First-principles data

HSE06 on r²SCAN geometries gives an O atom (bonded to 1 In, 2 Ga and 1 Zn; 3.12 Å from the defect) at an O vacancy holding one H (charge +1; as H on metal; the missing O was bonded to 1 In and 3 Ga; nearest metals Ga at 2.0 Å, Ga at 2.3 Å, Ga at 2.4 Å, In at 2.5 Å and Ga at 3.7 Å) in amorphous InGaZnO4 (remark: such values missed their lab check; a learned potential made the glass) a nuclear quadrupole coupling constant C_Q of ¹⁷O of 2.55 MHz. rev-vdW-DF2//r²SCAN+rVV10 gives the reaction O-H* + SiMe2(C2H4CF3)(NMe2) → O-SiMe2(C2H4CF3)* + HNMe2 (SiMe2(C2H4CF3)(NMe2) = (dimethylamino)dimethyl(3,3,3-trifluoropropyl)silane) on amorphous SiO2 with 4.1 OH/nm² (1.45 nm² cell) (remark: not checked against measurements; one patch of a glass that a learned potential made; the slab has a lower form) a final-state energy with products adsorbed, relative to reactants at infinite separation of -1.46 eV, a reaction energy including product desorption, relative to the separated reactants of -1.03 eV and a reaction energy for desorption of the gaseous product of 0.43 eV.